Calculated properties

Crystal & Case & Theory & Remark & Adsorbate binding energy (negative = attractive) [eV] \\
\hline
SiH3CH3 adsorbed on Co/Si-terminated CoSi(100) precovered with 3.4 CO per nm² & 1.17 nm² cell & optB88-vdW//rev-vdW-DF2 & the same calculation in rev-vdW-DF2 missed its lab check on clean surfaces & -1.33 \\